DFT results

* gas-phase dissociative ionization e⁻ + c-C3F6O → C3F5O⁺ (SMILES FC(F)(F)[C]1OC1(F)F) (rearranged) + F + 2 e⁻, parent molecule: hexafluoropropylene oxide: CCSD(T)//ωB97X-D3(BJ) Eth (thermochemical, 0 K) 13.40 eV
* elementary step CH₂C* + * → CHC* + H* on Cu(111): harmonic transition-state theory on r²SCAN+rVV10//rev-vdW-DF2 (remark: the same calculation in rev-vdW-DF2 missed its lab check on barriers) log10 of the forward rate constant in s⁻¹ at 200 °C 3.4, log10 of the forward rate constant in s⁻¹ at 300 °C 5.0, log10 of the forward rate constant in s⁻¹ at 400 °C 6.2, log10 kb (s⁻¹ per site, unit coverages) at 300 °C 5.2
* substitutional F at the O site in a-InGaZnO with In:Ga:Zn = 2:3:1, O site, first coordination shell in the undefected structure: 3 In at 2.05, 2.08, 2.11 Å: DFT-HSE06 (remark: a learned potential made the glass; not checked against measurements; one site in one model; the ion has left its site, so it's more like an interstitial near a neutral vacancy) charge-state transition level (+1/-1) under the CBM -0.89 eV
* zinc-blende GaP, phosphorus self-interstitial, charge 0, spin 1/2, about Cs symmetry, nucleus: P with 4 Ga at 2.32 to 2.36 Å, 3.79 Å from the atom with the most spin, mean of 2 alike: r²SCAN on HSE06 geometries (remark: the isotropic part lacks core polarization) ³¹P Fermi contact hyperfine constant 51.2 MHz, dipolar ³¹P hyperfine coupling T (A∥ = A_iso + 2T) 6.03 MHz
* Nb5Ga13 in Cmmm, r2SCAN structure, axes c < a < b: DFT-r2SCAN ρλ along the a axis at constant λ 26.6 ×10⁻¹⁶ Ω m², ρ₀λ product along b (constant mean free path approximation) 45.6 ×10⁻¹⁶ Ω m², resistivity–mean free path product for transport along c, constant-λ approximation 21.0 ×10⁻¹⁶ Ω m², ρ×λ figure of merit (constant mean free path, from the isotropic average of the conductivity tensor) 28.0 ×10⁻¹⁶ Ω m²
* wurtzite AlN in P63mc, vacancy of Al, charge -1, spin 1, about Cs symmetry, nucleus: N with 4 Al at 1.89 to 1.93 Å, 2.88 Å from the atom with the most spin, mean of 3 alike: DFT-HSE06 principal component of A(¹⁴N) with the smallest absolute value 0.90 MHz, intermediate-magnitude principal value of the ¹⁴N hyperfine tensor 0.93 MHz, largest-magnitude principal component of the nitrogen-14 hyperfine interaction 4.03 MHz, core polarisation term of the ¹⁴N isotropic HFCC -0.94 MHz
* otherwise H-covered Ge(001)-2×1, with its top layer of Si, loss peak (mostly the Si-H stretch of SiH2 bonded to two Ge) in the infrared difference spectrum (after less before, reacting groups only, field normal to the surface, 20 cm-1 line width) of the step Cl* + H* → HCl(g) (with both atoms from the first of two neighbouring top atoms that aren't dimerised (SiH-Cl and SiH-H); each site atom also has an outer H), supercell cross-section 2.6 nm²: r²SCAN+rVV10 (remark: not checked against measurements; this method's intensities are noisy on Si and Ge, and weak ones by twofold or more; the product may have lower forms) infrared (IR) absorption intensity lost per simulation cell, as for one line of the same height 4.4 km/mol
* FeSi-type RuSi in P2₁3, zinc at an interstitial site: DD-RSH-CAM (remark: a lower state may be missing; a further charge may be stable; this method missed its lab check) q_min (lowest stable charge state) 0.00 e
* isolated neutral Ar–Sn atom pair, lowest state found, referenced to the free atoms: scalar-relativistic r²SCAN (remark: not checked against measurements) V(r = 2 Å) 3.457 eV, V(r = 2.2 Å) 1.551 eV, V(r = 2.4 Å) 0.650 eV, V(r = 2.6 Å) 0.232 eV, V(r = 2.8 Å) 0.046 eV, V(r = 3 Å) -0.027 eV
* Sn-doped polar orthorhombic (Pca2_1) HfO₂ with Sn on 3.12% of the cation sites and uncompensated vacancies on 1.56% of the O sites, zero stress, single Hf₃₁SnO₆₃ SQS cell, homogeneous polarization switching with polar and spacer layers interchanged: r²SCAN+rVV10 (remark: not checked against measurements; another path to the same state is lower) energy barrier to polarisation reversal, ΔEb 90.7 meV per formula unit
* P_Sc in Al₃Sc(111) (Al/Sc-terminated, site depth 4.9 Å), P shifts off the site during geometry optimization: BEEF-vdW on rescaled rev-vdW-DF2 geometries (remark: the same calculation in rev-vdW-DF2 missed its lab check on pure metals) reaction energy of P-for-Sc substitution by PH₃ gas, with 3/2 H₂(g) and solid Sc as by-products 2.59 eV
* amorphous indium zinc oxide with an atomic In:Zn ratio of 1:3, Zn atom (bonded to 4 O at 1.90 to 2.04 Å), pristine, quenched model 1: DFT-r2SCAN (remark: such values missed their lab check; a learned potential made the glass) ⁶⁷Zn NMR quadrupolar coupling parameter C_Q -24.8 MHz, η (EFG) 0.61
* the reaction BH3* → BH2* + H* on Mo(110) precovered with 2.9 (CH3)3CN per nm², 1.75 nm² cell: harmonic transition-state theory on r²SCAN+rVV10//rev-vdW-DF2 (remark: the same calculation in rev-vdW-DF2 missed its lab check on clean surfaces' barriers; the barrier may be too high, as the path starts above the reactants' lowest state; any barrier to entering the layer is left out) log10(sr) at 300 °C, with sr the reactive sticking coefficient without blocking by the layer 0.0
* beta-Si₃N₄, platinum at an interstitial site: DFT-r2SCAN closest platinum–nitrogen distance, charge state +1 2.37 Å, closest platinum–nitrogen distance, charge state 0 2.36 Å, closest platinum–silicon distance, charge state -2 2.47 Å
* gas-phase reaction CH3C(CH2)NC(CH3)NCCH2 → CH3C(CH2)NCCH2 + CH2CNH: rev-vdW-DF2//PBE0-D3(BJ) (remark: the same calculation in ωB97M-V missed its lab check on main-group barriers) Eyring activation enthalpy at 298 K (single step) 207.5 kJ mol⁻¹
* the gas-phase dissociative electron attachment e⁻ + GeMe3(NHMe) → GeMe3 + NHMe⁻: ωB97M-V//ωB97X-D3(BJ) (remark: not checked against measurements) Eth (thermochemical, 0 K) 3.09 eV